Calculations on an Arᵢ center in wurtzite AlN in P6₃mc, no. 186 with HSE06 yield a distance from the Ar atom to its nearest neighbour, Al (charge +2) of 2.25 Å, a distance from the Ar atom to its nearest neighbour, N (charge +1) of 2.03 Å and a distance from the Ar atom to its nearest neighbour, Al (charge 0) of 2.07 Å.